DFT results

## non-crystalline Ga₂O₃, O atom (bonded to 3 Ga at 1.82 to 2.19 Å), pristine, quenched model 6
r²SCAN results
remark: such values missed their lab check; a learned potential made the glass; the sign means little, as η is near 1
¹⁷O quadrupole coupling constant (C_Q): 4.72 MHz
quadrupolar asymmetry parameter ηQ: 0.92

## amorphous InGaZnO_x (In/Ga/Zn molar ratio 1/2/1), O atom (bonded to 2 In, 1 Ga and 1 Zn at 1.99 to 2.29 Å), pristine, quenched model 7
r²SCAN results
remark: such values missed their lab check; a learned potential made the glass
¹⁷O quadrupole coupling constant (C_Q): -2.67 MHz
quadrupolar asymmetry parameter ηQ: 0.84

## amorphous GaZnO_x (Ga/Zn = 5/1), O atom (bonded to 2 Ga and 1 Zn; 3.57 Å from the defect) at an O vacancy (charge +2; the missing O was bonded to 3 Ga; nearest metals Ga at 2.2 Å, Ga at 2.5 Å, Ga at 2.6 Å, Ga at 3.1 Å and Zn at 3.1 Å)
LAK on r²SCAN geometries results
remark: such values missed their lab check; a learned potential made the glass
¹⁷O quadrupole coupling constant (C_Q): 4.57 MHz

## amorphous InGaZnO_x (In/Ga/Zn molar ratio 1/4/1), O atom (bonded to 3 Ga at 1.84 to 1.89 Å), pristine, quenched model 6
r²SCAN results
remark: such values missed their lab check; a learned potential made the glass
¹⁷O quadrupole coupling constant (C_Q): 5.82 MHz
quadrupolar asymmetry parameter ηQ: 0.20

## amorphous InGaO_x (In/Ga = 1/5), O atom (bonded to 3 Ga; to 2 Ga without the defect; 3.54 Å from the defect) at an O vacancy holding one H (charge +1; as H on metal; the missing O was bonded to 3 Ga; nearest metals Ga at 1.9 Å, Ga at 2.1 Å, Ga at 2.4 Å, Ga at 3.4 Å and Ga at 3.6 Å)
LAK on r²SCAN geometries results
remark: such values missed their lab check; a learned potential made the glass; includes a lasting rearrangement of the glass; the sign means little, as η is near 1
¹⁷O quadrupole coupling constant (C_Q): -5.63 MHz

## amorphous InGaO_x (In/Ga = 1/2), O atom (bonded to 3 Ga at 1.86 to 1.92 Å), pristine, quenched model 8
r²SCAN results
remark: such values missed their lab check; a learned potential made the glass
¹⁷O quadrupole coupling constant (C_Q): 5.99 MHz
quadrupolar asymmetry parameter ηQ: 0.15

## amorphous InZnO_x (In/Zn = 1/2), O atom (bonded to 1 In and 2 Zn; to 1 In and 3 Zn without the defect; 3.45 Å from the defect) at interstitial H (charge +1; as a hydroxyl; nearest metals Zn at 2.3 Å, In at 2.7 Å, Zn at 2.8 Å, In at 2.9 Å and Zn at 3.0 Å)
LAK on r²SCAN geometries results
remark: such values missed their lab check; a learned potential made the glass; includes a lasting rearrangement of the glass
¹⁷O quadrupole coupling constant (C_Q): 4.65 MHz

## amorphous In-Zn oxide (In:Zn = 2:1), O atom (of a hydroxyl; neighbours In at 2.25 Å (which has 5 O), In at 2.29 Å (6 O), In at 2.32 Å (6 O); H at 0.971 Å; 0.97 Å from the defect) at interstitial H (charge +1; as a hydroxyl; nearest metals Zn at 2.4 Å, In at 2.6 Å, Zn at 2.8 Å, In at 2.9 Å and In at 2.9 Å)
LAK on r²SCAN geometries results
remark: such values missed their lab check; a learned potential made the glass
¹⁷O quadrupole coupling constant (C_Q): -6.11 MHz
quadrupolar asymmetry parameter ηQ: 0.42

## amorphous InZnO_x (In/Zn = 1/3), O atom (bonded to 1 In and 3 Zn at 1.96 to 2.30 Å), pristine, quenched model 5
HSE06 on r²SCAN geometries results
remark: such values missed their lab check; a learned potential made the glass
¹⁷O quadrupole coupling constant (C_Q): 2.58 MHz

## amorphous GaZnO_x (Ga/Zn = 1/2), O atom (bonded to 3 Ga; 3.32 Å from the defect) at an O vacancy (charge 0; the missing O was bonded to 1 Ga and 3 Zn; nearest metals Zn at 1.7 Å, Zn at 1.8 Å, Zn at 1.9 Å, Ga at 3.0 Å and Zn at 3.2 Å)
HSE06 on r²SCAN geometries results
remark: such values missed their lab check; a learned potential made the glass; includes a lasting rearrangement of the glass
¹⁷O quadrupole coupling constant (C_Q): 6.24 MHz

## melt-quenched amorphous InGaZnO₄ (quench rate 3 K/ps), O atom (bonded to 2 In, 1 Ga and 1 Zn; 2.73 Å from the defect) at an O vacancy holding two H (charge +2; as one H on metal and a hydroxyl; the missing O was bonded to 2 In and 2 Zn; nearest metals In at 2.1 Å, In at 2.1 Å, Zn at 2.2 Å, Zn at 2.5 Å and Ga at 3.4 Å)
LAK on r²SCAN geometries results
remark: such values missed their lab check; a learned potential made the glass
¹⁷O quadrupole coupling constant (C_Q): -2.79 MHz

## amorphous In-Ga-Zn oxide (In:Ga:Zn = 1:1:4), O atom (bonded to 1 In and 3 Zn; 2.84 Å from the defect) at an O vacancy holding one H (charge +1; as H on metal; the missing O was bonded to 1 Ga and 2 Zn; nearest metals Ga at 1.8 Å, Zn at 2.1 Å, Zn at 2.8 Å, Zn at 3.2 Å and Zn at 3.3 Å)
HSE06 on r²SCAN geometries results
remark: such values missed their lab check; a learned potential made the glass
¹⁷O quadrupole coupling constant (C_Q): -2.11 MHz

## amorphous InGaZnO_x (In/Ga/Zn molar ratio 3/2/1), O atom (bonded to 4 In; 3.63 Å from the defect) at interstitial H (charge -1; as H on metal; nearest metals Ga at 1.6 Å, Ga at 2.9 Å, In at 3.0 Å, Zn at 3.5 Å and Ga at 3.5 Å)
r²SCAN results
remark: such values missed their lab check; a learned potential made the glass; usually not the lowest form at this charge
¹⁷O quadrupole coupling constant (C_Q): 3.18 MHz
quadrupolar asymmetry parameter ηQ: 0.82